Simulation summary

compound; case; theory; remark; quadrupole coupling C_Q of ¹¹⁵In [MHz]; field-gradient asymmetry η
non-crystalline InGaZnO₄ formed by cooling at 270 kelvin per picosecond; "In atom (bonded to 5 O; 3.04 Å from the defect) at an O vacancy (charge 0; the missing O was bonded to 2 In and 1 Ga; nearest metals Ga at 1.7 Å, In at 2.0 Å, In at 2.5 Å, Zn at 2.9 Å and In at 3.0 Å)"; r2SCAN; "such values missed their lab check, which had only other elements; a learned potential made the glass; the sign means little, as η is near 1"; -364; 1